{"formula": "In3P2As", "sg": "P3m1", "case": "(11-20) surface, 6.3 Å film", "xc": "PBEsol", "mean distance to the nearest neighbour [Å]": 2.547, "distance between the film's outermost nuclei [Å]": 4.854, "shortest distance between two atoms [Å]": 2.512}
{"formula": "ordered Mo0.25W0.75Se2", "case": "two-dimensional structure", "xc": "PBEsol", "mean distance to the nearest neighbour [Å]": 2.520, "height between the outermost atoms [Å]": 3.344, "lattice constant a [Å]": 6.536, "mean distance from Mo to its 6 nearest neighbours [Å]": 2.519, "mean distance from W to its 6 nearest neighbours [Å]": 2.522}
{"formula": "wurtzite MgO", "sg": "P63mc", "case": "(11-20) surface, 9.9 Å film", "xc": "r2SCAN", "mean distance to the nearest neighbour [Å]": 1.934, "distance between the film's outermost nuclei [Å]": 8.163, "shortest distance between two atoms [Å]": 1.896}
{"formula": "tetragonal ordered Sn0.5Ge1.5Pb", "sg": "I-4m2", "case": "(1 0 0) surface plane, film 9.0 angstroms in thickness", "xc": "PBE", "mean distance to the nearest neighbour [Å]": 2.751, "distance between the film's outermost nuclei [Å]": 7.672, "shortest distance between two atoms [Å]": 2.675}
{"formula": "SnPtS4", "sg": "P2/m", "case": "sheet, 3 layers", "xc": "PBE+D3(BJ)", "mean distance to the nearest neighbour [Å]": 2.429, "height between the outermost atoms [Å]": 13.48, "mean spacing of the layers [Å]": 5.331}
{"formula": "trigonal Sn3STe2", "sg": "P-3m1", "case": "(10-10) surface plane, film 15.0 angstroms in thickness", "xc": "PBEsol", "mean distance to the nearest neighbour [Å]": 2.885, "distance between the film's outermost nuclei [Å]": 13.93, "shortest distance between two atoms [Å]": 2.674}
{"formula": "tetragonal CsTlClI", "sg": "P4mm", "case": "(1 1 0) surface plane, film 6.8 angstroms in thickness", "xc": "PBEsol", "mean distance to the nearest neighbour [Å]": 3.071, "distance between the film's outermost nuclei [Å]": 3.442, "shortest distance between two atoms [Å]": 2.853}
{"formula": "InAl3As4", "sg": "Cm", "case": "(010) surface, 8.2 Å film", "xc": "PBEsol", "mean distance to the nearest neighbour [Å]": 2.453, "distance between the film's outermost nuclei [Å]": 6.827, "shortest distance between two atoms [Å]": 2.409}
{"formula": "rhombohedral GeSb2Se4", "sg": "R-3m", "case": "(11-20) surface plane, film 3.8 angstroms in thickness", "xc": "PBEsol", "mean distance to the nearest neighbour [Å]": 2.510, "distance between the film's outermost nuclei [Å]": 2.628, "shortest distance between two atoms [Å]": 2.417}
{"formula": "tetragonal SrCaSbI", "sg": "P4/mmm", "case": "(1 1 0) surface plane, film 13.2 angstroms in thickness", "xc": "PBEsol", "mean distance to the nearest neighbour [Å]": 3.165, "distance between the film's outermost nuclei [Å]": 10.21, "shortest distance between two atoms [Å]": 3.164}
{"formula": "hexagonal Ag2O", "sg": "P-3m1", "case": "(11-20) surface plane, film 4.6 angstroms in thickness", "xc": "r2SCAN", "mean distance to the nearest neighbour [Å]": 2.250, "distance between the film's outermost nuclei [Å]": 3.274, "shortest distance between two atoms [Å]": 2.229}
{"formula": "tetragonal ZrCuSiP", "sg": "P4/nmm", "case": "(1 0 0) surface plane, film 3.6 angstroms in thickness", "xc": "PBEsol", "mean distance to the nearest neighbour [Å]": 2.364, "distance between the film's outermost nuclei [Å]": 2.775, "shortest distance between two atoms [Å]": 2.265}
{"formula": "zinc-blende InP", "case": "(1 1 0) surface plane, film 16.9 angstroms in thickness", "xc": "PBE", "mean distance to the nearest neighbour [Å]": 2.559, "distance between the film's outermost nuclei [Å]": 15.20, "shortest distance between two atoms [Å]": 2.536}
{"formula": "CdHgTe2", "sg": "P3m1", "case": "(11-20) surface, 4.5 Å film", "xc": "LDA", "mean distance to the nearest neighbour [Å]": 2.707, "distance between the film's outermost nuclei [Å]": 2.777, "shortest distance between two atoms [Å]": 2.704}
{"formula": "chalcopyrite CuInTe2", "case": "(1 1 0) surface plane, film 6.5 angstroms in thickness", "xc": "PBEsol", "mean distance to the nearest neighbour [Å]": 2.581, "distance between the film's outermost nuclei [Å]": 4.770, "shortest distance between two atoms [Å]": 2.505}
{"formula": "Ga3PAs2", "sg": "Imm2", "case": "(010) surface, 5.9 Å film", "xc": "PBEsol", "mean distance to the nearest neighbour [Å]": 2.393, "distance between the film's outermost nuclei [Å]": 4.438, "shortest distance between two atoms [Å]": 2.366}
{"formula": "delta′-NbN", "sg": "P63/mmc", "case": "(10-10) surface plane, film 5.2 angstroms in thickness", "xc": "PBE", "mean distance to the nearest neighbour [Å]": 2.132, "distance between the film's outermost nuclei [Å]": 3.781, "shortest distance between two atoms [Å]": 2.116}
{"formula": "tetragonal GeS2", "sg": "I-42d", "case": "(1 1 0) surface plane, film 9.8 angstroms in thickness", "xc": "PBEsol", "mean distance to the nearest neighbour [Å]": 2.179, "distance between the film's outermost nuclei [Å]": 9.710, "shortest distance between two atoms [Å]": 2.036}
{"formula": "monoclinic HfZrNiP", "sg": "P21/m", "case": "(0 1 0) surface plane, film 3.6 angstroms in thickness", "xc": "PBE", "mean distance to the nearest neighbour [Å]": 2.433, "distance between the film's outermost nuclei [Å]": 1.751, "shortest distance between two atoms [Å]": 2.385}
{"formula": "rock-salt PbTe", "case": "(1 1 0) surface plane, film 9.1 angstroms in thickness", "xc": "PBEsol", "mean distance to the nearest neighbour [Å]": 3.032, "distance between the film's outermost nuclei [Å]": 7.079, "shortest distance between two atoms [Å]": 3.026}
{"formula": "RuNi", "sg": "C2/m", "case": "(100) surface, 4.2 Å film", "xc": "LDA", "mean distance to the nearest neighbour [Å]": 2.476, "distance between the film's outermost nuclei [Å]": 2.046, "shortest distance between two atoms [Å]": 2.450}
{"formula": "rhombohedral Mg2Pt3O8", "sg": "R-3m", "case": "(0001) surface plane, film 14.5 angstroms in thickness", "xc": "PBEsol", "mean distance to the nearest neighbour [Å]": 2.011, "distance between the film's outermost nuclei [Å]": 11.94, "shortest distance between two atoms [Å]": 1.919}
{"formula": "rhombohedral Li4Ag2InBi", "sg": "R3m", "case": "(11-20) surface plane, film 7.0 angstroms in thickness", "xc": "PBEsol", "mean distance to the nearest neighbour [Å]": 2.701, "distance between the film's outermost nuclei [Å]": 5.138, "shortest distance between two atoms [Å]": 2.616}
{"formula": "tetragonal Si3CGe2", "sg": "I-4m2", "case": "(1 0 0) surface plane, film 7.2 angstroms in thickness", "xc": "PBEsol", "mean distance to the nearest neighbour [Å]": 2.141, "distance between the film's outermost nuclei [Å]": 6.325, "shortest distance between two atoms [Å]": 1.848}
{"formula": "trigonal ordered CdSe0.5Te0.5", "sg": "P3m1", "case": "(11-20) surface plane, film 9.1 angstroms in thickness", "xc": "PBE", "mean distance to the nearest neighbour [Å]": 2.676, "distance between the film's outermost nuclei [Å]": 7.529, "shortest distance between two atoms [Å]": 2.600}
{"formula": "WZ GaAs", "case": "(10-10) surface plane, film 10.4 angstroms in thickness", "xc": "PBEsol", "mean distance to the nearest neighbour [Å]": 2.432, "distance between the film's outermost nuclei [Å]": 8.645, "shortest distance between two atoms [Å]": 2.377}
{"formula": "TaW", "sg": "Pm-3m", "case": "(110) surface, 13.8 Å film", "xc": "PBE", "mean distance to the nearest neighbour [Å]": 2.772, "distance between the film's outermost nuclei [Å]": 11.38, "shortest distance between two atoms [Å]": 2.752}
{"formula": "TiAl3-type NbGa3", "case": "(1 0 0) surface plane, film 3.8 angstroms in thickness", "xc": "PBEsol", "mean distance to the nearest neighbour [Å]": 2.586, "distance between the film's outermost nuclei [Å]": 2.171, "shortest distance between two atoms [Å]": 2.556}
{"formula": "WRuO4", "case": "(010)-oriented film, approximately 14 Å in thickness, {110}-oriented in the parent tetragonal frame, selenium in place of the outermost oxygen", "xc": "PBEsol", "mean distance to the nearest neighbour [Å]": 1.998, "height between the outermost atoms [Å]": 14.65, "distance from a replaced site to the nearest atom of the rest of the film [Å]": 2.595}
{"formula": "GaAl3N4", "sg": "Pmn21", "case": "(100) surface, 4.7 Å film", "xc": "PBEsol", "mean distance to the nearest neighbour [Å]": 1.833, "distance between the film's outermost nuclei [Å]": 3.247, "shortest distance between two atoms [Å]": 1.797}
{"formula": "fcc Ru", "case": "(1 1 1) surface plane, film 4.3 angstroms in thickness", "xc": "PBEsol", "mean distance to the nearest neighbour [Å]": 2.518, "distance between the film's outermost nuclei [Å]": 1.994, "shortest distance between two atoms [Å]": 2.518}
{"formula": "CoSi2", "case": "(111)-oriented film, ~12 Å thick, outermost Si replaced by Ta", "xc": "PBEsol", "mean distance to the nearest neighbour [Å]": 2.310, "height between the outermost atoms [Å]": 11.13, "distance from a replaced site to the nearest atom of the rest of the film [Å]": 2.372}